Computed values

NbRe [Cmme, #67] | revPBE | average DOS within approximately ±0.2 eV of the Fermi level: 0.801 states/eV per atom | average v$_{F}$: 5.193 10⁵ m/s
L11 CuNi [R$\bar{3}$m, #166] | DFT (PBEsol) | Debye temperature from elastic constants: 447.3 K
CuRh [P3m1, #156] | DFT-LDA | average DOS within approximately ±0.2 eV of the Fermi level: 1.000 states/eV per atom | average v$_{F}$: 3.532 10⁵ m/s
zinc-blende AlP [F-43m], +2% uniaxial strain along [111] | GFN1-xTB (tight binding) | average volume per atom: 21.8 A^3/atom